DFT results

With HSE06-D3(BJ)//r²SCAN+rVV10, we obtain for the reaction C6H4N3* + H* → benzotriazole at a full inhibitor layer of benzotriazole (bound by benzotriazole + OH* → C6H4N3* + H2O; 4.2 per nm²) on amorphous HfO₂ film surface with an areal OH density of 6.7/nm² (lateral cell area: 1.19 nm²) (remark: r2SCAN+rVV10 missed its lab check on layers' densities and losses; one patch of a glass that a learned potential made) an activation barrier of 0.39 eV, a reaction energy (to the adsorbed products) of 0.14 eV, a reaction energy (to the separated products) of 1.21 eV and a desorption energy of the gaseous product of 1.07 eV.